Task: estimate the PBEsol+D3 result for Cs3KI4 (cesium potassium iodide) [Pm-3m] (remark: doubtful: it includes the strain energy of another functional's geometry).
Answer: alloy formation enthalpy from the Fm-3m parent compounds KI and CsI 20.58 meV atom⁻¹

Task: estimate the PBEsol+D3 result for CsK3I4 (cesium potassium iodide) [Pm-3m] (remark: doubtful: it includes the strain energy of another functional's geometry).
Answer: alloy formation enthalpy from the Fm-3m parent compounds KI and CsI 28.26 meV atom⁻¹